{"formula": "CaLa2InN", "sg": "P4/mmm", "xc": "HSE", "bulk elastic modulus [GPa]": 66}
{"formula": "TiRh7", "sg": "Fm-3m", "case": "+2% biaxial strain in the (001) plane", "xc": "PET-MAD-S 1.6 (machine-learned potential)", "lowest optical phonon frequency at Γ (imaginary shown as negative) [cm^-1]": 89.56}